At the PBEsol level, the band of the bend of OH bonded to Si (mixed with the Si-O stretch of OH bonded to Si; umbrella of SiH3 bonded to O; the 2nd highest in wavenumber of 3 such; one mode per cell) at the reacting site after the step O-H* + SiH3(NiPr2) → O-SiH3* + HNiPr2 on amorphous SiO2 with a surface OH density of 4.1 nm⁻² (cell area 1.5 nm²) (remark: not checked against measurements; one small patch, and a learned potential made the glass; the product may have lower forms) shows an out-of-plane IR intensity per cell of 120 km/mol.

At the rev-vdW-DF2 level, tricarbonyl(1,3-cyclohexadiene)ruthenium adsorbed on bare Ru(0001) (non-dissociative adsorption, θ = 0.99 nm⁻²) (remark: the same calculation in r2SCAN+rVV10 missed its lab check; at best metastable, as a reacted form is lower in r2SCAN+rVV10) shows an adsorption energy, defined as E(adsorbate/surface) − E(surface) − E(free adsorbate) of -3.69 eV.

According to HSE06 on r2SCAN geometries, an H atom (of a hydroxyl; nearest O at 0.968 and 2.24 Å; its O has Zn at 2.05 Å (which has 4 O), In at 2.16 Å (6 O), In at 2.57 Å (6 O)) at interstitial H (charge +1; as a hydroxyl; nearest metals Zn at 2.4 Å, In at 2.6 Å, In at 2.7 Å, Ga at 2.9 Å and In at 3.4 Å) in InGaZnO4 in a low-density amorphous state at 5.53 g/cm³ (remark: such values missed their lab check, which had only other elements; a learned potential made the glass; includes a lasting rearrangement of the glass) has a NQCC C_Q for ²H of 0.299 MHz and an EFG tensor asymmetry of 0.01.

At the r2SCAN ΔSCF on r2SCAN+rVV10 geometries level, a Sn atom (in Cl2Sn; bonded to 2 Cl, and to Si of the surface) of reacted SnCl4 (split into Cl2Sn (on Si) and 2 × Cl (on Si)) on bare Si(100) p(2×2) surface with tilted dimers (surface coverage 0.85 nm⁻²) (remark: not checked against measurements; other products may be lower) shows an initial-state Sn 3d5/2 chemical shift referenced to Sn bonded to 4 Cl atoms in the free SnCl4 molecule of -0.65 eV.

According to r2SCAN molecular dynamics, one impact of a neutral 35 eV Ar atom on bare Mo(110) (incident along the normal, on a line that passes 0.87 Å from Mo at the top and 0.84 Å from Mo 2.1 Å below the top, slab at 0 K) (remark: one trajectory, not a mean) has a total kinetic energy of the atoms remaining at the end of the 197 fs trajectory of 7.88 eV, a rise in the system's potential energy when the run ends at 197 fs of 10.44 eV and an E_diss (damping into the surrounding solid, end of the 197 fs run) of 6.49 eV.